SiSn (9.375% Sn)/SiGe (50% Ge) heterojunction, (001) orientation, at the in-plane lattice constant of Si$_{0.5}$Ge$_{0.5}$
functional: HSE06 + spin-orbit coupling
ΔE$_c$ (Si$_{0.5}$Ge$_{0.5}$ relative to Si$_{0.90625}$Sn$_{0.09375}$): 0.250 eV
ΔE$_v$ (Si$_{0.90625}$Sn$_{0.09375}$ relative to Si$_{0.5}$Ge$_{0.5}$): -0.121 eV
calculated E$_g$(Si$_{0.90625}$Sn$_{0.09375}$): 0.839 eV
calculated E$_g$(Si$_{0.5}$Ge$_{0.5}$): 0.968 eV

GaAs/In$_{0.4375}$Ga$_{0.5625}$As$_{0.0625}$P$_{0.9375}$ heterojunction, (001) orientation, at the in-plane lattice constant of GaAs
functional: HSE06 + spin-orbit coupling
ΔE$_c$ (In$_{0.4375}$Ga$_{0.5625}$As$_{0.0625}$P$_{0.9375}$ relative to GaAs): 0.162 eV
ΔE$_v$ (GaAs relative to In$_{0.4375}$Ga$_{0.5625}$As$_{0.0625}$P$_{0.9375}$): 0.416 eV
calculated E$_g$(GaAs): 1.30 eV
calculated E$_g$(In$_{0.4375}$Ga$_{0.5625}$As$_{0.0625}$P$_{0.9375}$): 1.88 eV

In$_{0.1875}$Al$_{0.1875}$Ga$_{0.625}$As$_{0.5}$Sb$_{0.5}$/InAlAs (50% In) heterojunction, (001) orientation, at the in-plane lattice constant of InP
functional: HSE06 + spin-orbit coupling
ΔE$_c$ (In$_{0.5}$Al$_{0.5}$As relative to In$_{0.1875}$Al$_{0.1875}$Ga$_{0.625}$As$_{0.5}$Sb$_{0.5}$): -0.0886 eV
ΔE$_v$ (In$_{0.1875}$Al$_{0.1875}$Ga$_{0.625}$As$_{0.5}$Sb$_{0.5}$ relative to In$_{0.5}$Al$_{0.5}$As): 0.656 eV
calculated E$_g$(In$_{0.1875}$Al$_{0.1875}$Ga$_{0.625}$As$_{0.5}$Sb$_{0.5}$): 0.862 eV
calculated E$_g$(In$_{0.5}$Al$_{0.5}$As): 1.43 eV

Ge/GaAs$_{0.375}$P$_{0.375}$Sb$_{0.25}$ heterojunction, (110) orientation, at the in-plane lattice constant of GaAs
functional: HSE06 + spin-orbit coupling
remark: this method failed a lab check: barrier for electrons
ΔE$_c$ (GaAs$_{0.375}$P$_{0.375}$Sb$_{0.25}$ relative to Ge): 0.241 eV

SiGe (6.25% Ge)/Si$_{0.6875}$Ge$_{0.28125}$Sn$_{0.03125}$ heterojunction, (110) orientation, at the in-plane lattice constant of Si$_{0.03125}$Ge$_{0.96875}$
functional: HSE06 + spin-orbit coupling
ΔE$_c$ (Si$_{0.6875}$Ge$_{0.28125}$Sn$_{0.03125}$ relative to Si$_{0.9375}$Ge$_{0.0625}$): 0.173 eV
ΔE$_v$ (Si$_{0.9375}$Ge$_{0.0625}$ relative to Si$_{0.6875}$Ge$_{0.28125}$Sn$_{0.03125}$): -0.118 eV
calculated E$_g$(Si$_{0.9375}$Ge$_{0.0625}$): 0.822 eV
calculated E$_g$(Si$_{0.6875}$Ge$_{0.28125}$Sn$_{0.03125}$): 0.878 eV

CdSe/MgSTe (56.25% Te) heterojunction, (001) orientation, at the in-plane lattice constant of GaSb
functional: HSE06 + spin-orbit coupling
ΔE$_c$ (MgS$_{0.4375}$Te$_{0.5625}$ relative to CdSe): 1.50 eV
ΔE$_v$ (CdSe relative to MgS$_{0.4375}$Te$_{0.5625}$): 0.00929 eV
calculated E$_g$(CdSe): 1.39 eV
calculated E$_g$(MgS$_{0.4375}$Te$_{0.5625}$): 2.89 eV

YGaO$_3$/Ca$_{0.5}$Pb$_{0.5}$TiO$_3$ heterojunction, (001) orientation, at the in-plane lattice constant of YGaO$_3$
functional: a dielectric-dependent hybrid + spin-orbit coupling
remark: this method failed a lab check: barrier for electrons
ΔE$_c$ (Ca$_{0.5}$Pb$_{0.5}$TiO$_3$ relative to YGaO$_3$): -2.43 eV

InAs0.4375Sb0.5625/In0.75Al0.25Sb on InAs0.4375Sb0.5625(001)
functional: HSE06 + spin-orbit coupling
remark: a layer has next to no gap
ΔE$_c$ (In$_{0.75}$Al$_{0.25}$Sb relative to InAs$_{0.4375}$Sb$_{0.5625}$): 0.698 eV
ΔE$_v$ (InAs$_{0.4375}$Sb$_{0.5625}$ relative to In$_{0.75}$Al$_{0.25}$Sb): -0.150 eV
calculated E$_g$(InAs$_{0.4375}$Sb$_{0.5625}$): 0.0143 eV
calculated E$_g$(In$_{0.75}$Al$_{0.25}$Sb): 0.562 eV

LaScO3/Ba0.5Sr0.5TiO3 on Ba0.5Sr0.5TiO3(001)
functional: a dielectric-dependent hybrid + spin-orbit coupling
remark: this method failed a lab check: barrier for electrons
ΔE$_c$ (Ba$_{0.5}$Sr$_{0.5}$TiO$_3$ relative to LaScO$_3$): -2.71 eV

β-Ga2O3/β-Al1.25Ga0.75O3 on β-AlIn0.25Ga0.75O3(001)
functional: a dielectric-dependent hybrid + spin-orbit coupling
ΔE$_c$ (β-Al$_{1.25}$Ga$_{0.75}$O$_3$ relative to β-Ga$_2$O$_3$): 1.11 eV
calculated E$_g$(β-Ga$_2$O$_3$): 5.10 eV
calculated E$_g$(β-Al$_{1.25}$Ga$_{0.75}$O$_3$): 6.40 eV

β-Ga2O3/β-AlGaO3 on β-AlGaO3(010)
functional: a dielectric-dependent hybrid + spin-orbit coupling
ΔE$_c$ (β-AlGaO$_3$ relative to β-Ga$_2$O$_3$): 1.15 eV
calculated E$_g$(β-Ga$_2$O$_3$): 5.23 eV
calculated E$_g$(β-AlGaO$_3$): 6.41 eV

In0.1875Ga0.8125Sb/Al0.25Ga0.75As0.3125Sb0.6875 on GaSb(001)
functional: HSE06 + spin-orbit coupling
ΔE$_c$ (Al$_{0.25}$Ga$_{0.75}$As$_{0.3125}$Sb$_{0.6875}$ relative to In$_{0.1875}$Ga$_{0.8125}$Sb): 0.000219 eV
ΔE$_v$ (In$_{0.1875}$Ga$_{0.8125}$Sb relative to Al$_{0.25}$Ga$_{0.75}$As$_{0.3125}$Sb$_{0.6875}$): 0.223 eV
calculated E$_g$(In$_{0.1875}$Ga$_{0.8125}$Sb): 0.425 eV
calculated E$_g$(Al$_{0.25}$Ga$_{0.75}$As$_{0.3125}$Sb$_{0.6875}$): 0.649 eV

Al$_{0.875}$Ga$_{0.125}$P$_{0.8125}$Sb$_{0.1875}$/AlAsP (93.75% P) heterojunction, (001) orientation, at the in-plane lattice constant of AlAs$_{0.4375}$P$_{0.5625}$
functional: HSE06 + spin-orbit coupling
ΔE$_c$ (AlAs$_{0.0625}$P$_{0.9375}$ relative to Al$_{0.875}$Ga$_{0.125}$P$_{0.8125}$Sb$_{0.1875}$): -0.152 eV
ΔE$_v$ (Al$_{0.875}$Ga$_{0.125}$P$_{0.8125}$Sb$_{0.1875}$ relative to AlAs$_{0.0625}$P$_{0.9375}$): 0.589 eV
calculated E$_g$(Al$_{0.875}$Ga$_{0.125}$P$_{0.8125}$Sb$_{0.1875}$): 1.62 eV
calculated E$_g$(AlAs$_{0.0625}$P$_{0.9375}$): 2.06 eV

AlN/AlGaN (68.75% Al) heterojunction, (10$\bar{1}$0) orientation, at the in-plane lattice constant of AlN
functional: HSE06 + spin-orbit coupling
ΔE$_c$ (Al$_{0.6875}$Ga$_{0.3125}$N relative to AlN): -0.486 eV
calculated E$_g$(AlN): 5.64 eV
calculated E$_g$(Al$_{0.6875}$Ga$_{0.3125}$N): 4.86 eV

InGaSb (18.75% In)/In$_{0.25}$Al$_{0.75}$As$_{0.6875}$Sb$_{0.3125}$ heterojunction, (001) orientation, at the in-plane lattice constant of InAs
functional: HSE06 + spin-orbit coupling
ΔE$_c$ (In$_{0.25}$Al$_{0.75}$As$_{0.6875}$Sb$_{0.3125}$ relative to In$_{0.1875}$Ga$_{0.8125}$Sb): 0.155 eV
ΔE$_v$ (In$_{0.1875}$Ga$_{0.8125}$Sb relative to In$_{0.25}$Al$_{0.75}$As$_{0.6875}$Sb$_{0.3125}$): 0.681 eV
calculated E$_g$(In$_{0.1875}$Ga$_{0.8125}$Sb): 0.439 eV
calculated E$_g$(In$_{0.25}$Al$_{0.75}$As$_{0.6875}$Sb$_{0.3125}$): 1.27 eV

GeSn (12.5% Sn)/SiGe (90.625% Ge) heterojunction, (001) orientation, at the in-plane lattice constant of Ge
functional: HSE06 + spin-orbit coupling
ΔE$_c$ (Si$_{0.09375}$Ge$_{0.90625}$ relative to Ge$_{0.875}$Sn$_{0.125}$): 0.0803 eV
ΔE$_v$ (Ge$_{0.875}$Sn$_{0.125}$ relative to Si$_{0.09375}$Ge$_{0.90625}$): 0.313 eV
calculated E$_g$(Si$_{0.09375}$Ge$_{0.90625}$): 0.776 eV

InGaAs (50% In)/InAlAs (62.5% In) heterojunction, (001) orientation, at the in-plane lattice constant of InP
functional: HSE06 + spin-orbit coupling
ΔE$_c$ (In$_{0.625}$Al$_{0.375}$As relative to In$_{0.5}$Ga$_{0.5}$As): 0.335 eV
ΔE$_v$ (In$_{0.5}$Ga$_{0.5}$As relative to In$_{0.625}$Al$_{0.375}$As): 0.162 eV
calculated E$_g$(In$_{0.5}$Ga$_{0.5}$As): 0.652 eV
calculated E$_g$(In$_{0.625}$Al$_{0.375}$As): 1.15 eV

ZnCdSe (43.75% Zn)/Cd$_{0.375}$Mg$_{0.625}$S$_{0.125}$Se$_{0.875}$ heterojunction, (001) orientation, at the in-plane lattice constant of Zn$_{0.5}$Cd$_{0.5}$Se
functional: HSE06 + spin-orbit coupling
ΔE$_c$ (Cd$_{0.375}$Mg$_{0.625}$S$_{0.125}$Se$_{0.875}$ relative to Zn$_{0.4375}$Cd$_{0.5625}$Se): 0.453 eV
ΔE$_v$ (Zn$_{0.4375}$Cd$_{0.5625}$Se relative to Cd$_{0.375}$Mg$_{0.625}$S$_{0.125}$Se$_{0.875}$): 0.485 eV
calculated E$_g$(Zn$_{0.4375}$Cd$_{0.5625}$Se): 1.68 eV
calculated E$_g$(Cd$_{0.375}$Mg$_{0.625}$S$_{0.125}$Se$_{0.875}$): 2.62 eV

InGaP (50% In)/In$_{0.125}$Al$_{0.625}$Ga$_{0.25}$As heterojunction, (001) orientation, at the in-plane lattice constant of GaAs
functional: HSE06 + spin-orbit coupling
ΔE$_c$ (In$_{0.125}$Al$_{0.625}$Ga$_{0.25}$As relative to In$_{0.5}$Ga$_{0.5}$P): 0.104 eV
ΔE$_v$ (In$_{0.5}$Ga$_{0.5}$P relative to In$_{0.125}$Al$_{0.625}$Ga$_{0.25}$As): -0.191 eV
calculated E$_g$(In$_{0.5}$Ga$_{0.5}$P): 1.94 eV
calculated E$_g$(In$_{0.125}$Al$_{0.625}$Ga$_{0.25}$As): 1.85 eV

InAlAs (50% In)/InGaAs (50% In) heterojunction, (001) orientation, at the in-plane lattice constant of InP
functional: HSE06 + spin-orbit coupling
ΔE$_c$ (In$_{0.5}$Ga$_{0.5}$As relative to In$_{0.5}$Al$_{0.5}$As): -0.501 eV
ΔE$_v$ (In$_{0.5}$Al$_{0.5}$As relative to In$_{0.5}$Ga$_{0.5}$As): -0.276 eV
calculated E$_g$(In$_{0.5}$Al$_{0.5}$As): 1.43 eV
calculated E$_g$(In$_{0.5}$Ga$_{0.5}$As): 0.652 eV

InGaAs (75% In)/InGaAs (50% In) heterojunction, (001) orientation, at the in-plane lattice constant of InP
functional: HSE06 + spin-orbit coupling
ΔE$_c$ (In$_{0.5}$Ga$_{0.5}$As relative to In$_{0.75}$Ga$_{0.25}$As): 0.141 eV
ΔE$_v$ (In$_{0.75}$Ga$_{0.25}$As relative to In$_{0.5}$Ga$_{0.5}$As): 0.0625 eV
calculated E$_g$(In$_{0.75}$Ga$_{0.25}$As): 0.448 eV
calculated E$_g$(In$_{0.5}$Ga$_{0.5}$As): 0.652 eV

AlAs$_{0.0625}$P$_{0.375}$Sb$_{0.5625}$/InP heterojunction, (001) orientation, at the in-plane lattice constant of In$_{0.5}$Al$_{0.5}$As
functional: HSE06 + spin-orbit coupling
ΔE$_c$ (InP relative to AlAs$_{0.0625}$P$_{0.375}$Sb$_{0.5625}$): -0.430 eV
ΔE$_v$ (AlAs$_{0.0625}$P$_{0.375}$Sb$_{0.5625}$ relative to InP): 0.408 eV
calculated E$_g$(AlAs$_{0.0625}$P$_{0.375}$Sb$_{0.5625}$): 1.41 eV
calculated E$_g$(InP): 1.39 eV

GaAs/AlAs heterojunction, (110) orientation, at the in-plane lattice constant of GaAs$_{0.7}$P$_{0.3}$
functional: HSE06 + spin-orbit coupling
ΔE$_c$ (AlAs relative to GaAs): -0.154 eV
ΔE$_v$ (GaAs relative to AlAs): 0.586 eV
calculated E$_g$(GaAs): 1.39 eV
calculated E$_g$(AlAs): 1.82 eV
measured: the interface of AlAs with GaAs: valence band offset 0.4 eV (in size, (110) face, GaAs grown on AlAs, approximate, XPS); the interface of GaAs with AlAs: conduction band offset 0.29 eV (AlAs's edge is the higher, 300 K)

InAlAs (81.25% In)/In$_{0.8125}$Al$_{0.1875}$As$_{0.0625}$P$_{0.9375}$ heterojunction, (001) orientation, at the in-plane lattice constant of In$_{0.75}$Al$_{0.25}$As
functional: HSE06 + spin-orbit coupling
ΔE$_c$ (In$_{0.8125}$Al$_{0.1875}$As$_{0.0625}$P$_{0.9375}$ relative to In$_{0.8125}$Al$_{0.1875}$As): 0.425 eV
ΔE$_v$ (In$_{0.8125}$Al$_{0.1875}$As relative to In$_{0.8125}$Al$_{0.1875}$As$_{0.0625}$P$_{0.9375}$): 0.284 eV
calculated E$_g$(In$_{0.8125}$Al$_{0.1875}$As): 0.723 eV
calculated E$_g$(In$_{0.8125}$Al$_{0.1875}$As$_{0.0625}$P$_{0.9375}$): 1.43 eV

In$_{0.5625}$Ga$_{0.4375}$As$_{0.8125}$P$_{0.1875}$/In$_{0.125}$Al$_{0.4375}$Ga$_{0.4375}$As heterojunction, (001) orientation, at the in-plane lattice constant of In$_{0.375}$Al$_{0.625}$As
functional: HSE06 + spin-orbit coupling
ΔE$_c$ (In$_{0.125}$Al$_{0.4375}$Ga$_{0.4375}$As relative to In$_{0.5625}$Ga$_{0.4375}$As$_{0.8125}$P$_{0.1875}$): 0.512 eV
ΔE$_v$ (In$_{0.5625}$Ga$_{0.4375}$As$_{0.8125}$P$_{0.1875}$ relative to In$_{0.125}$Al$_{0.4375}$Ga$_{0.4375}$As): 0.111 eV
calculated E$_g$(In$_{0.5625}$Ga$_{0.4375}$As$_{0.8125}$P$_{0.1875}$): 0.830 eV
calculated E$_g$(In$_{0.125}$Al$_{0.4375}$Ga$_{0.4375}$As): 1.45 eV

In0.75Ga0.25As0.75Sb0.25/Al0.1875Ga0.8125Sb on GaSb(001)
functional: HSE06 + spin-orbit coupling
ΔE$_c$ (Al$_{0.1875}$Ga$_{0.8125}$Sb relative to In$_{0.75}$Ga$_{0.25}$As$_{0.75}$Sb$_{0.25}$): 0.940 eV
ΔE$_v$ (In$_{0.75}$Ga$_{0.25}$As$_{0.75}$Sb$_{0.25}$ relative to Al$_{0.1875}$Ga$_{0.8125}$Sb): -0.251 eV
calculated E$_g$(In$_{0.75}$Ga$_{0.25}$As$_{0.75}$Sb$_{0.25}$): 0.110 eV
calculated E$_g$(Al$_{0.1875}$Ga$_{0.8125}$Sb): 0.800 eV

In0.3125Ga0.6875Sb/In0.375Al0.625Sb on InAs(001)
functional: HSE06 + spin-orbit coupling
ΔE$_c$ (In$_{0.375}$Al$_{0.625}$Sb relative to In$_{0.3125}$Ga$_{0.6875}$Sb): 0.517 eV
ΔE$_v$ (In$_{0.3125}$Ga$_{0.6875}$Sb relative to In$_{0.375}$Al$_{0.625}$Sb): 0.265 eV
calculated E$_g$(In$_{0.3125}$Ga$_{0.6875}$Sb): 0.362 eV
calculated E$_g$(In$_{0.375}$Al$_{0.625}$Sb): 1.14 eV

β-Al0.25In0.5Ga1.25O3/β-Al0.5In0.25Ga1.25O3 on β-Al0.25In0.5Ga1.25O3(010)
functional: a dielectric-dependent hybrid + spin-orbit coupling
ΔE$_c$ (β-Al$_{0.5}$In$_{0.25}$Ga$_{1.25}$O$_3$ relative to β-Al$_{0.25}$In$_{0.5}$Ga$_{1.25}$O$_3$): 0.415 eV
calculated E$_g$(β-Al$_{0.25}$In$_{0.5}$Ga$_{1.25}$O$_3$): 4.54 eV
calculated E$_g$(β-Al$_{0.5}$In$_{0.25}$Ga$_{1.25}$O$_3$): 4.98 eV

β-(Al$_{0.625}$Ga$_{0.375}$)$_2$O$_3$/β-Al$_{0.75}$In$_{0.5}$Ga$_{0.75}$O$_3$ heterojunction, (010) orientation, at the in-plane lattice constant of β-Al$_{0.5}$Ga$_{1.5}$O$_3$
functional: a dielectric-dependent hybrid + spin-orbit coupling
ΔE$_c$ (β-Al0.75In0.5Ga0.75O3 relative to β-(Al0.625Ga0.375)2O3): -1.43 eV
calculated E$_g$(β-(Al0.625Ga0.375)2O3): 6.53 eV
calculated E$_g$(β-Al$_{0.75}$In$_{0.5}$Ga$_{0.75}$O$_3$): 4.94 eV

MgS/In$_{0.125}$Ga$_{0.875}$As$_{0.75}$P$_{0.25}$ heterojunction, (110) orientation, at the in-plane lattice constant of Ge
functional: HSE06 + spin-orbit coupling
remark: this method failed a lab check: barrier for electrons
ΔE$_c$ (In$_{0.125}$Ga$_{0.875}$As$_{0.75}$P$_{0.25}$ relative to MgS): -0.551 eV

SiGe (28.125% Ge)/SiGe (3.125% Ge) heterojunction, (110) orientation, at the in-plane lattice constant of Ge
functional: HSE06 + spin-orbit coupling
ΔE$_c$ (Si$_{0.96875}$Ge$_{0.03125}$ relative to Si$_{0.71875}$Ge$_{0.28125}$): -0.152 eV
ΔE$_v$ (Si$_{0.71875}$Ge$_{0.28125}$ relative to Si$_{0.96875}$Ge$_{0.03125}$): 0.113 eV
calculated E$_g$(Si$_{0.71875}$Ge$_{0.28125}$): 0.848 eV
calculated E$_g$(Si$_{0.96875}$Ge$_{0.03125}$): 0.809 eV

InP/InGaAs (56.25% In) heterojunction, (110) orientation, at the in-plane lattice constant of In$_{0.5}$Al$_{0.5}$As
functional: HSE06 + spin-orbit coupling
ΔE$_c$ (In$_{0.5625}$Ga$_{0.4375}$As relative to InP): -0.318 eV
ΔE$_v$ (InP relative to In$_{0.5625}$Ga$_{0.4375}$As): -0.458 eV
calculated E$_g$(InP): 1.39 eV
calculated E$_g$(In$_{0.5625}$Ga$_{0.4375}$As): 0.615 eV